## Ba6Sr2Ag (P-6m2)
r2SCAN results
nearest neighbours (Ba–Ag): 3.38 Å
nearest neighbours (Ba–Ba): 4.05 Å
nearest neighbours (Ba–Sr): 4.39 Å

## Pd3Bi2Se2 (C2/m)
r2SCAN results
nearest neighbours (Pd–Se): 2.46 Å
nearest neighbours (Pd–Bi): 2.79 Å